formula	space group	system	theory	remark	highest zone-center phonon frequency [cm⁻¹]
Sc4Au3In	R-3m	pressurized to 4.5 GPa	r²SCAN	without LO-TO splitting	235